formula & symmetry & system & method & volume [A^3/atom] \\
\hline
rhombohedral In₂Ga₂SSe₃ & R3m, No. 160 & (0001) plane strained biaxially by +1.6% & PET-OMAD-S+D3(BJ) (machine-learned potential) & 24.8 \\
In4AlPAs4 & Cm & - & DFT-PBEsol & 26.4 \\